Simulation summary

reduced-density amorphous InGaZnO4 (ρ = 5.53 g cm⁻³), O atom (bonded to 2 In and 1 Ga; 3.79 Å from the defect) at an O vacancy holding one H (charge -1; as H on metal; the missing O was bonded to 4 In; nearest metals In at 1.9 Å, In at 2.0 Å, In at 2.5 Å, In at 2.7 Å and Ga at 3.6 Å) | r2SCAN meta-GGA (remark: such values missed their lab check; a learned potential made the glass; metals trap two of the electrons, and in HSE06 such forms are almost never as stable as charge +1; includes a lasting rearrangement of the glass) | quadrupole coupling C_Q of ¹⁷O: 6.74 MHz | field-gradient asymmetry η: 0.28